Computed values

Q: What does r2SCAN+rVV10 give for the ligand transfer F* + SiHCl(CH3)2 → H* + SiFCl(CH3)2, which hands H to the added Al atom (originally bonded to 5 F) on α-AlF3(01-12) with one added AlF3 unit (1.92 nm² cell)?
A: The H-Al distance at the transition state (a bond that the reaction forms) is 1.66 Å, the Si-F distance at the transition state (a bond that the reaction forms) is 1.82 Å, the Si-H distance at the transition state (a bond that the reaction breaks) is 1.77 Å, the F-Al distance at the transition state (a bond that the reaction breaks) is 1.85 Å and the lower bound on the transition state's imaginary frequency is 59 cm-1.